Computed values

Compound	Symmetry	Case	Functional	Remark	Result
monoclinic O$_2$Zr	-	silver substitutional on zirconium (Ag$_{Zr}$), charge -2, spin 1/2, about C1 symmetry, nucleus: O with 4 Zr at 2.12 to 2.28 Å, 4.49 Å from the atom with the most spin	HSE06 hybrid DFT	-	¹⁷O A$_{iso}$ -3.89 MHz; anisotropic part b of the ¹⁷O hyperfine interaction (A∥ = a$_{iso}$ + 2b) -1.89 MHz; ¹⁷O C$_Q$ -0.73 MHz; EFG asymmetry parameter η 0.35; N↑ − N↓ in the atom's Voronoi cell 0.011 electrons; spin-up minus spin-down s occupation in the atom's PAW sphere 0.001 electrons
α-Al$_2$O$_3$	-	complex formed by a zirconium substitutional on aluminum and a carbon substitutional on aluminum (Zr$_{Al}$–C$_{Al}$), charge +1, spin 1/2, about C3 symmetry, nucleus: O with 4 Al at 1.84 to 2.00 Å, 3.86 Å from the atom with the most spin, mean of 3 alike	DD-PBE0 on HSE06 geometries	this charge is never the stable one	¹⁷O A$_{iso}$ -5.93 MHz; anisotropic part b of the ¹⁷O hyperfine interaction (A∥ = a$_{iso}$ + 2b) -0.77 MHz; ¹⁷O C$_Q$ 2.65 MHz; N↑ − N↓ in the atom's Voronoi cell 0.004 electrons
polar orthorhombic HfO$_2$	Pca2$_1$	complex formed by a tantalum substitutional on hafnium and a silicon substitutional on hafnium (Ta$_{Hf}$–Si$_{Hf}$), charge -2, spin 1/2, about C1 symmetry, nucleus: O with 3 Hf at 2.09 to 2.25 Å and 1 Ta at 2.21 Å, 2.21 Å from the atom with the most spin	PBEsol on HSE06 geometries	the electron may be partly the host's own	¹⁷O A$_{iso}$ 0.90 MHz; anisotropic part b of the ¹⁷O hyperfine interaction (A∥ = a$_{iso}$ + 2b) -3.71 MHz; ¹⁷O C$_Q$ -1.73 MHz; N↑ − N↓ in the atom's Voronoi cell 0.036 electrons